Simulation summary

compound	symmetry	functional	remark	mixing energy relative to AlN and GaN in the P63mc structure [meV/atom]
AlGa7N8	P3m1	HSE06	doubtful: it includes the strain energy of another functional's geometry	1.842
Al3GaN4	P63mc	HSE06	doubtful: it includes the strain energy of another functional's geometry	2.278